{"formula": "Hf₂VSSe₅", "sg": "P3m1", "xc": "r2SCAN+rVV10", "net magnetization [μB per atom]": 0.1}
{"formula": "BaFeTeO6", "sg": "P312", "xc": "DFT-HSE06", "net magnetization [μB per atom]": 0.2}
{"formula": "NiPd₅Ag₂", "sg": "P2/m", "case": "lattice fixed to that of Pd₅PtAg₂", "xc": "DFT-PBEsol", "net magnetization [μB per atom]": 0.2}
{"formula": "Co₂B (dicobalt boride)", "sg": "I4/mcm", "expt.": "saturation moment per atom = 0.507 μB (printed per 3d atom)", "xc": "DFT (LDA)", "net magnetization [μB per atom]": 0.5}
{"formula": "MoCo", "sg": "P4/mmm", "case": "lattice fixed to that of MoIr", "xc": "DFT-PBEsol", "net magnetization [μB per atom]": 0.0}
{"formula": "L12 Ni₃In", "xc": "HSEsol", "net magnetization [μB per atom]": 0.4}
{"formula": "MnIr₅", "sg": "Cmmm", "xc": "r2SCAN+SOC", "net magnetization [μB per atom]": 0.4}
{"formula": "Heusler MnCo2Si", "sg": "Fm-3m", "expt.": "saturation moment per atom = 1.27 μB (ground state)", "xc": "AM05", "net magnetization [μB per atom]": 1.3}